Calculated properties

We ran PBE+D4 on ordered GaP0.5Sb0.5 (space group P-4m2) and found that its calculated energy band gap is 0.15 eV.
When thorium hexaboride (space group Pm-3m) ((001) biaxial strain, ε_∥ = +1.6%, ε_⊥ = 0) is calculated with DFT (PBEsol), the calculated energy band gap is 0.00 eV. Experimentally, unstrained ThB6 (CaB6 type, Pm-3m) has a band gap of 0 eV (a metal, no gap).
We ran WC on rhombohedral bismuth (+3% shear deformation between [0001] and [11-20]) and found that its calculated energy band gap is 0.00 eV. As measured, unstrained Bi (R-3m) has a smallest direct gap of 0.01 eV (0 K, L-point gap of a semimetal, indirect band overlap).
When TiMo2 (space group I4/mmm) is calculated with DFT (PBEsol), the calculated energy band gap is 0.00 eV.